First-principles data

Compound; Symmetry; Method; Result
Zn2Si; #166; GGA-PBEsol; product of resistivity and electron mean free path along the c direction 16.29 10⁻¹⁶ Ω m²
PdCuIn4; P4/mmm; GGA-PBEsol; "product of resistivity and electron mean free path along the c direction 11.63 10⁻¹⁶ Ω m²; Voigt-Reuss-Hill Poisson ratio ν_VRH 0.333; polycrystalline longitudinal sound velocity 3.822 km s⁻¹; vt (polycrystal) 1.914 km s⁻¹; Debye temperature from elastic constants 232.0 K"
RuNiCuAl2; I4mm; r²SCAN; product of resistivity and electron mean free path along the c direction 14.30 10⁻¹⁶ Ω m²
TiTa2CN2; #164; r²SCAN; product of resistivity and electron mean free path along the c direction 6.403 10⁻¹⁶ Ω m²